Calculated properties

1. Sr3MgGe2O8 (space group C2/c): DFT (r2SCAN) mean on site force constant (Sr) 110 N/m, mean on site force constant (Mg) 156 N/m, mean on site force constant (Ge) 611 N/m, mean on site force constant (O) 219 N/m
2. BaGa(BO3)F2 (space group P63/m, hexagonal): DFT (r2SCAN) mean on site force constant (Ba) 85 N/m, mean on site force constant (Ga) 367 N/m, mean on site force constant (B) 643 N/m, mean on site force constant (O) 361 N/m, mean on site force constant (F) 89 N/m